When the reaction Al(CH3CH(CH2)CH3)(Me-amd)* → Al(CH3CH(CH2)CH3)* + Me-amd* on Al-terminated NiAl(100) (Me-amd: N,N'-dimethylacetamidinate) is calculated with rev-vdW-DF2 (remark: this method puts whole depositions too far uphill), the reaction energy relative to isolated adsorbed species, without coadsorbate interactions is -0.15 eV.
When the reaction MoO2Cl2 → MoO2Cl* + Cl* (dissociative adsorption) on bare bixbyite In2O3(111) (A = 1.78 nm² per surface cell) is calculated with r²SCAN+rVV10 (remark: not checked against measurements; the product has a lower form), the reaction energy relative to the separated reactants is -2.72 eV and the reaction energy ΔE, separated reactants → product, at the most favorable site found is -3.22 eV.
When the decomposition of surface-bound HCHO to surface-bound CH2 and O on Ru(0001) with 11.8 coadsorbed F atoms per nm² (in-plane cell area 1.02 nm²) is calculated with RPBE//rev-vdW-DF2 (remark: not checked against measurements), the reaction energy relative to isolated adsorbed species, without coadsorbate interactions is 1.13 eV.
We ran r²SCAN+rVV10//rev-vdW-DF2 on the reaction IrCp(CO)2* → IrCp(CO)* + CO* on Ir(100) (remark: this method puts whole depositions too far uphill; an adsorbate's ring lies on the surface, and has nearly left its metal) and found that its reaction energy relative to isolated adsorbed species, without coadsorbate interactions is -0.47 eV.
When the reaction C2H2(g) → C2H2* (addition to dangling bonds; one C atom bonds to each site) at two neighbouring rebonded atoms at a step's foot (bare Si and bare Si) on clean Si(001)-(2×1) terraces separated by rebonded SB steps (A = 4.73 nm² per surface cell) is calculated with r²SCAN+rVV10 (remark: not checked against measurements; a structure isn't fully relaxed; the steps were kept buckled, though a level form with spins is lower in some methods), the reaction energy relative to the separated reactants is -3.31 eV.
When the etch step *TaBr4 + *Br → TaBr5(g) (the Ta is an adatom, and takes Br from the terrace) on Ta(110) bearing 0.8 terrace Br per nm² (surface area of 1.23 nm² per cell) is calculated with rev-vdW-DF2//r²SCAN+rVV10 (remark: not checked against measurements; its electronic state is in doubt), the reaction energy to the adsorbed product in its most stable configuration found is 0.73 eV and the desorption energy of the gas-phase product from its most stable adsorbed configuration found is 5.68 eV.
We ran PBE0-D3(BJ) on r²SCAN+rVV10 geometries on the reaction C-C + HBr → C-Br + H-C of one molecule with one C-C bond in C96H54 model of a-C:H at 36 at% H (arithmetic mean across 2 typical bonds) (remark: the same calculation in r2SCAN+rVV10 missed its lab check on reaction energies; the glass is a bond-switching model; many such bonds gave no path; at some sites the product is barely a minimum) and found that its net reaction energy E_rxn (reference: molecule in vacuum and empty glass matrix, negative values favorable) is 1.98 eV.
We ran optB88-vdW//rev-vdW-DF2 on Zn(C2H5) + H → Zn + C2H6 (all species adsorbed on Pt(111)) (remark: this method puts whole depositions too far uphill) and found that its reaction energy relative to isolated adsorbed species, without coadsorbate interactions is -0.22 eV.
We ran optB88-vdW//rev-vdW-DF2 on the reaction Cu(hfac)(vtms)* + H* → Cu(vtms)* + Hhfac* on Al/Cu-terminated η2-CuAl(001) (axes b < c < a) (Hhfac: hexafluoroacetylacetone (enol), hfac: hexafluoroacetylacetonate, vtms: vinyltrimethylsilane, SiC5H12) (remark: this method puts whole depositions too far uphill) and found that its reaction energy relative to isolated adsorbed species, without coadsorbate interactions is 0.14 eV.
We ran optB88-vdW//rev-vdW-DF2 on the surface step Zr(CH3C(CH2)CH3)I3* → ZrI3* + CH3C(CH2)CH3* on ZrAl3(110) (D023 structure, Al-terminated) (remark: this method puts whole depositions too far uphill) and found that its reaction energy relative to isolated adsorbed species, without coadsorbate interactions is 0.21 eV.
When Ir(CH2CHCH2)(CH2CHCH)* ⟶ Ir(CH2CHCH2)* + CH2CHCH* on Al/Ir-terminated IrAl(110) with an AlCl areal density of 5.9 per nm² (in-plane cell area 1.02 nm²) is calculated with optB88-vdW//rev-vdW-DF2 (remark: this method puts whole depositions too far uphill; the layer rearranges into a higher form than its reference, and a lower one may exist; an adsorbed state may be short-lived), the reaction energy relative to isolated adsorbed species, without coadsorbate interactions is -2.26 eV.
When the reaction O-AlMeCl* + OH → O-AlMe(OH)* + Cl (ligand's substitution by a radical; following O-H* + AlMe2Cl → O-AlMeCl* + CH4; the grafted Al is bonded to one O and one OH of the surface) on α-cristobalite SiO2(101) with 4.9 single Si-OH groups per nm² (A = 1.63 nm² per surface cell) is calculated with ωB97M-V//r²SCAN+rVV10 (remark: not checked against measurements), the E(separated products) − E(separated reactants) is -0.57 eV, the reaction energy from separated reactants to adsorbed products, before desorption is -0.93 eV and the E_des (product) is 0.36 eV.
We ran r²SCAN+rVV10//rev-vdW-DF2 on the reaction Hf(N(CH3)2)3(Cp)* → Hf(CH3NCH2)(N(CH3)2)2(Cp)* + H* on Si-terminated HfSi(210) (axes b < c < a) (remark: this method puts whole depositions too far uphill) and found that its reaction energy relative to isolated adsorbed species, without coadsorbate interactions is -0.43 eV.
When the reaction Si-H + H2S → Si-SH + H2 of one molecule with one Si-H bond in silicon (amorphous, hydrogenated, 10 at.% H, cell formula H12Si108) (representative 1.5 Å Si–H bond, attacked Si with 1 H + 3 Si neighbours, leaving H with 1 Si) is calculated with r²SCAN on r²SCAN+rVV10 geometries (remark: the same calculation in r2SCAN+rVV10 missed its lab check on reaction energies; a learned potential made the glass; some cells of the glass have a lower form), the net reaction energy (zero at infinitely separated molecule and glass, byproduct evolved as free gas, exothermic negative) is 0.06 eV.
When the reaction O-H* + O-GaMe2* → (O)2GaMe* + CH4 (later ligand exchange; following O-H* + GaMe3 → O-GaMe2* + CH4; the grafted Ga is bonded to one O and one OH of the surface) on hydroxylated (0001) surface of α-Al2O3 with a bridging OH density of 15.3 nm⁻² (A = 1.37 nm² per surface cell) is calculated with ωB97M-V//r²SCAN+rVV10 (remark: not checked against measurements), the reaction energy to separated products at the most favorable site found is -0.81 eV.
When the reaction Si-O + H2 → Si-H + H-O of one molecule with one Si-O bond in a-SiOₓ (x = 1.75, Si40O70 model) (a single 1.63 Å bond, picked for its low product energy, between the attacked Si (bound to 4 O) and the leaving O (bound to 2 Si, bond angle 139°)) is calculated with PBE0-D3(BJ) on r²SCAN+rVV10 geometries (remark: the same calculation in r2SCAN+rVV10 missed its lab check on reaction energies; the glass is a bond-switching model), the net reaction energy E_rxn (reference: molecule in vacuum and empty glass matrix, negative values favorable) is 0.30 eV.
We ran HSE06-D3(BJ)//r²SCAN+rVV10 with a ωB97M-V cluster correction on the reaction SiH2(g) + Cl* → SiH2Cl* (insertion in a surface bond) at a surface Ge atom on Ge(001) surface with a 2×1 surface unit cell and Cl termination (A = 2.56 nm² per surface cell) (remark: not checked against measurements; a structure isn't fully relaxed; other bonds change too) and found that its reaction energy relative to the separated reactants is -3.15 eV.
We ran r²SCAN+rVV10//rev-vdW-DF2 on the reaction Co(tmeda)Cl2* + Si* → Co(tmeda)Cl* + SiCl* on Si-terminated CoSi2(111) (tmeda: tetramethylethylenediamine) (remark: this method puts whole depositions too far uphill) and found that its reaction energy relative to isolated adsorbed species, without coadsorbate interactions is -0.49 eV.
When the etch step (*Ge)(*Si)(*SiH)GeH + H2O2(g) → (*Ge)(*Si)GeH(OH) + *SiH(OH) (H2O2 breaking the Ge-Si dimer bond) on (2×1) Si0.5Ge0.5(100) with one hydrogen atom chemisorbed on each atom of the surface dimers (Ge with H at 1.54 Å, Si at 2.40 and 2.46 Å and Ge at 2.44 Å in the initial state, 2.46 Å bond ruptured, 1.22 nm² per cell) is calculated with RPBE//r²SCAN+rVV10 (remark: not checked against measurements; one random arrangement of the alloy), the reaction energy from separated reactants to product is -3.83 eV.
We ran RPBE//r²SCAN+rVV10 on the reaction CH3Cl(g) → CH3* + Cl* (dissociative adsorption) at two neighbouring atoms of a step's edge (bare C and bare C) on 4H-SiC(0001) with single-bilayer steps and hydrogen passivation everywhere but the reaction site (A = 2.62 nm² per surface cell) (remark: not checked against measurements) and found that its reaction energy relative to the separated reactants is -1.74 eV.
We ran HSE06-D3(BJ)//r²SCAN+rVV10 on the etch step *TiBr3 + HBr(g) → *TiBr3-Br + H (on 1 O), where Br is shared with Ti (HBr splitting its H-Br bond; once the site has reacted with 3 HBr) on adsorbate-free anatase TiO2(001) (surface area of 1.28 nm² per cell) (remark: not checked against measurements; other bonds change too; the product isn't quite the equation's; the surface is metastable, as it has a lower form) and found that its reaction energy from the separated reactants to the product is -1.03 eV.
We ran RPBE//r²SCAN+rVV10 on the reaction O-H* + MoO2Cl2 → O-MoO2Cl* + HCl (first ligand exchange) on hydroxylated monoclinic ZrO2 (-111) with terminal OH, bridging OH and H2O densities of 2.3, 2.3 and 2.3 nm⁻² respectively (in-plane supercell area of 1.33 nm²) (remark: not checked against measurements; other bonds change too) and found that its net energy change from isolated reactants to isolated products is -0.10 eV, its reaction energy from isolated reactants to adsorbed products (before desorption) is -0.11 eV and its energy cost of releasing the product molecule from the surface into the gas phase is 0.00 eV.
We ran r²SCAN+rVV10 on the reaction H* + H* → H2(g) (recombinative desorption) at two neighbouring top atoms (In-H and In-H) on InN(0001):H (75% H coverage of the top-layer atoms, lateral cell area 1.30 nm²) (remark: not checked against measurements) and found that its energy of reaction to the separated products is 0.79 eV.
We ran rev-vdW-DF2//r²SCAN+rVV10 on the etch step (*O)Si(OH)3 + H2O(g) + H2O(g) → *OH + H2O(g) + Si(OH)4(g) (H2O breaking the last Si-O back bond, with a second H2O as the proton's relay; once the site has reacted with 2 H2O) on amorphous Si2N2O with 1.7 NH2, 3.4 OH and 3.4 NH per nm² (at the Si that starts bonded to O at 1.62, O at 1.62, O at 1.63 and O at 1.63 Å, whose 1.62 Å bond breaks, 1.18 nm² cell) (remark: not checked against measurements; its edge-sharing tetrahedra may be unusually reactive; one patch of a glass that a learned potential made; one site of one small amorphous model; the surface is metastable, as it has a lower form) and found that its net energy change from isolated reactants to isolated products is 0.83 eV, its reaction energy from separated reactants to adsorbed products is -0.75 eV and its energy cost of releasing both volatile products from the surface into the gas phase is 1.58 eV.
When the bond scission of adsorbed HCOOH that gives COOH* and H* on rhodium (100) is calculated with optB88-vdW//rev-vdW-DF2 (remark: not checked against measurements), the reaction energy relative to isolated adsorbed species, without coadsorbate interactions is -0.67 eV.
When the reaction Zn-O + HF → Zn-F + H-O of one molecule with one Zn-O bond in non-crystalline ZnSnO3 (one site chosen for a low-lying TS, bond length 2.07 Å, attacked Zn neighbors: 4 O, leaving O neighbors: 3 Zn + 1 Sn, angles to the bond: 97°, 111°, 125°) is calculated with rev-vdW-DF2 on r²SCAN+rVV10 geometries (remark: the same calculation in r2SCAN+rVV10 missed its lab check on reaction energies; a learned potential made the glass; other bonds change too; the search is unsure in glasses with a metal; the molecule falls apart with no barrier; includes a lasting rearrangement of the glass), the net reaction energy E_rxn (reference: molecule in vacuum and empty glass matrix, negative values favorable) is -0.31 eV.
We ran r²SCAN+rVV10 on the reaction Mg-O + NH3 → Mg-NH2 + H-O of one molecule with one Mg-O bond in non-crystalline MgSiO3 (one scissile bond of 1.97 Å picked for a low-energy TS, attacked Mg centre bearing 4 O, departing O bearing 1 Si and 2 Mg at 91° and 141° to the scissile bond) (remark: this method missed its lab check on reaction energies; a learned potential made the glass; other bonds change too; the search is unsure in glasses with a metal; the attacked bond doesn't fully break) and found that its net reaction energy E_rxn (reference: molecule in vacuum and empty glass matrix, negative values favorable) is -0.24 eV.
We ran RPBE//rev-vdW-DF2 on the reaction cyclo[C(CC)CHCHCHCH]* → CHCHCHCHCCC* on Mo(110) precovered with 10.7 O per nm² (in-plane cell area 1.12 nm²) (remark: not checked against measurements; the layer rearranges into a higher form than its reference, and a lower one may exist; the layer has a lower arrangement that the search missed) and found that its reaction energy relative to isolated adsorbed species, without coadsorbate interactions is 0.52 eV.
When the reaction Si-O + HBr → Si-Br + H-O of one molecule with one Si-O bond in non-crystalline Si4O5N2 (one representative site, d(Si–O) = 1.64 Å, ∠Si–O–Si = 117°, attacked Si bound to 3 O + 1 N, leaving O to 2 Si) is calculated with rev-vdW-DF2 on r²SCAN+rVV10 geometries (remark: the same calculation in r2SCAN+rVV10 missed its lab check on reaction energies; a learned potential made the glass), the net reaction energy E_rxn (reference: molecule in vacuum and empty glass matrix, negative values favorable) is 1.89 eV.
When the reaction Ge-Se + H2 → Ge-H + H-Se of one molecule with one Ge-Se bond in non-crystalline GeSe (single typical site: bond length 2.52 Å, Ge under attack with 3 Se neighbors, departing Se with 2 Ge neighbors and a bond angle of 109°) is calculated with r²SCAN+rVV10 (remark: this method missed its lab check on reaction energies; a learned potential made the glass; the attacked bond doesn't fully break; includes a lasting rearrangement of the glass), the net reaction energy E_rxn (reference: molecule in vacuum and empty glass matrix, negative values favorable) is 1.16 eV.
When the reaction Ge-O + HBr → Ge-Br + H-O of one molecule with one Ge-O bond in amorphous GeO2 (at one 1.74 Å bond picked for a low product, with the attacked Ge bonded to 4 O, and the leaving O to 2 Ge at an angle of 136° to the bond) is calculated with rev-vdW-DF2 on r²SCAN+rVV10 geometries (remark: the same calculation in r2SCAN+rVV10 missed its lab check on reaction energies; a learned potential made the glass; the attacked bond doesn't fully break), the net reaction energy E_rxn (reference: molecule in vacuum and empty glass matrix, negative values favorable) is -1.05 eV.
We ran rev-vdW-DF2 on the step AlH(CH3)2* → Al(CH3)2* + H* on Cp-precovered Al3Sc(111) (Al/Sc termination, 3.0 Cp nm⁻²) (in-plane cell area 2.03 nm²) (remark: this method puts whole depositions too far uphill; the surface itself rearranges; may include a further rebuilding of the surface) and found that its reaction energy relative to isolated adsorbed species, without coadsorbate interactions is -0.25 eV.